First-principles data

## LiEuSb in Pnma
DFT-PBE results
total magnetic moment per atom: 2.3 μB per atom

## Br1 Co1 Se1 in Pmmn
r²SCAN+rVV10 results
remark: the magnetic order is undecided
total magnetic moment per atom: 0.0 μB per atom

## F5 K2 Mn1 in P4/mmm
r²SCAN+U results
total magnetic moment per atom: 0.0 μB per atom

## Co1 Li1 Nb1 O4 in Imma
r²SCAN+U results
total magnetic moment per atom: 0.0 μB per atom

## Cs3FeO3 in P63/m
r²SCAN+rVV10 results
total magnetic moment per atom: 0.7 μB per atom

## A15 V3As
DFT-PBE results
total magnetic moment per atom: 0.0 μB per atom

## F6 Lu1 Na1 Tl2 in Fm-3m
DFT-HSE06 results
total magnetic moment per atom: 0.0 μB per atom

## pyrite-type OsTe2
DFT-PBE results
total magnetic moment per atom: 0.0 μB per atom

## F6 K1 Ta1 in P2/c
r²SCAN+rVV10 results
total magnetic moment per atom: 0.0 μB per atom

## Eu2 O10 Rb1 Ta3 in P4/mmm
DFT-r2SCAN results
remark: the magnetic order is undecided
total magnetic moment per atom: 0.0 μB per atom

## Hf3Ta2Si3C in P63/mcm
DFT-r2SCAN results
total magnetic moment per atom: 0.0 μB per atom

## B1 Be1 Cr1 in Cmcm
DFT-r2SCAN results
total magnetic moment per atom: 0.3 μB per atom

## Sc4Ni5Ga3 in Pm
DFT-PBE results
total magnetic moment per atom: 0.0 μB per atom

## Ag3 Ba2 P3 Sr1 in P-6m2
HSEsol results
total magnetic moment per atom: 0.0 μB per atom

## Mg1 Zr1 in P4/nmm
DFT-r2SCAN results
total magnetic moment per atom: 0.0 μB per atom

## I6 Na2 Pt1 in P-31m
r²SCAN+rVV10 results
total magnetic moment per atom: 0.0 μB per atom